Crystal & Space group & Case & Method & Isotropic part of the ¹⁷O hyperfine tensor [MHz] & Electron–nuclear dipolar coupling constant T for ¹⁷O (A∥ = A$_{iso}$ + 2T) [MHz] & ¹⁷O quadrupolar coupling constant C$_{Q}$ [MHz] & net spin within the atom's Voronoi cell [electrons] \\
\hline
alpha-quartz SiO$_{2}$ & P3$_{2}$21 & N$_{O}$-B$_{Si}$ pair, charge -1, spin 1/2, about C1 symmetry, nucleus: O with 2 Si at 1.60 to 1.63 Å, 2.73 Å from the atom with the most spin, the higher in isotropic coupling's size of 2 such & DD-PBE0 on HSE06 geometries & -6.31 & -4.61 & -5.44 & 0.024 \\